Compound & Case & Theory & Remark & q$_{Bader}$(Ne) [e] & Greatest distance moved by any atom of the glass [angstrom] & Energy cost of deforming the glass [eV] \\
\hline
GeSe$_{2}$ in the amorphous state & one Ne atom, static geometry at the minimum-energy site of one simulation cell, centre 3.33 Å from the closest atom of the guest-free glass, closest contact Ne···Se = 3.34 Å & r²SCAN+rVV10 & a learned potential made the glass & -0.04 & 0.04 & 0.00 \\